Calculated properties

With SevenNet-l3i5 (machine-learned potential), we obtain for the Au-In-Sn compound Au5InSn6 (C2/m, monoclinic) a bulk modulus B_0 of 60 GPa. Calculations on S substituting for Cl in Na2HCl (R-3m) (under -0.8% of biaxial strain in the (0001) plane ({111} on the underlying cubic axes), 1 in 7) with GGA-PBEsol yield a total magnetic moment per cell of 0.998 Bohr magnetons and a largest single-site spin moment (m_max) of 0.424 Bohr magnetons. Calculations on tantalum niobium antimonide (TaNb2Sb) (Ama2, orthorhombic) with GGA-PBE yield a volume per atom of 18.5 Å^3/atom. Calculations on ordered NaBr0.5Cl0.5 (P4/mmm, tetragonal) with GGA-PBE yield a mean clamped-ion dielectric constant of 2.695, a polarization-averaged long-wavelength refractive index of 1.642 and a birefringence Δn (n_e − n_o) of -0.003. With PET-MAD-S 1.6 (machine-learned potential), we obtain for the Ca-Zn-Cu compound CaZn2Cu3 (Cmmm, orthorhombic) a G_Hill of 38.42 GPa, an isotropic Young's modulus in the Voigt–Reuss–Hill (VRH) scheme of 99.74 GPa, a highest Γ-point phonon frequency of the simulation cell of 240.5 cm^-1, a ΔH_mix relative to CaZn5 (P6/mmm) and CaCu5 (P6/mmm) of -37.83 meV atom⁻¹, a Poisson's ratio (Voigt–Reuss–Hill average) of 0.298 and a longitudinal sound velocity v_l (polycrystalline) of 4.556 km s⁻¹. Calculations on the (100) facet of platinum nickel silicide (PtNiSi2) (Pmn21, orthorhombic) (film 10.5 angstroms in thickness) with r²SCAN yield a vacuum work function of 4.96 eV. With PET-MAD-S 1.6 (machine-learned potential), we obtain for KRbSr2Cl6 (Cmmm) a volume per atom of 33.7 Å^3/atom. With DFT-LDA, we obtain for B2 MgAu (Pm-3m) a formation energy of -0.66 eV/atom. Measurements on CsCl (Pm-3m) find a = 4.12 Å and a density of 3.99 g/cm³ (cubic). Calculations on cesium chloride (CsCl) (Pm-3m, cubic) with DFT-LDA yield a unit-cell parameter a of 3.975 angstrom, a calculated density of 4.451 g/cc, an average nearest-neighbor distance of 3.443 angstrom and a mean interatomic distance between cesium and its 8 nearest neighbouring atoms of 3.443 angstrom. Calculations on SnSiGe4C6 (Cm, monoclinic) with GGA-PBEsol yield a volume per atom of 12.4 Å^3/atom. Calculations on zinc-site aluminum (site 2 of 4) in magnesium zinc oxide (MgZn2O3) (Cm, monoclinic) (1-in-12 replacement) with GGA-PBE yield a substitution energy E_sub of -2.74 eV. Calculations on ZrSnSi2SO7 (Cm, monoclinic) with MACE-MPA-0 (machine-learned potential) yield a volume per atom of 13.1 Å^3/atom.